compound  system  method  remark  zinc-67 quadrupolar coupling C_Q [MHz]
amorphous InGaZnO4 with a low mass density of 4.75 g cm⁻³  Zn atom (bonded to 4 O at 1.95 to 2.02 Å), quenched structure 6, no defects  r²SCAN with semicore states  such values missed their lab check; a learned potential made the glass  -11.8